Simulation summary

charge-neutral SV centre with a single back-site germanium in 3C-SiC with 1.1% carbon-13 and 0.56% silicon-29; r²SCAN broken-symmetry total energies; singlet-minus-triplet energy difference 0.11 eV
negative NV centre in a diamond crystal under (−0.3, −0.3, 0) percent strain; r²SCAN with broken-symmetry determinants; singlet-minus-triplet energy difference 0.29 eV
neutral OV center in 3C-SiC with Sn at the cap site under (+0.4, −0.6, 0)% strain; r²SCAN with broken-symmetry determinants; singlet-minus-triplet energy difference 0.17 eV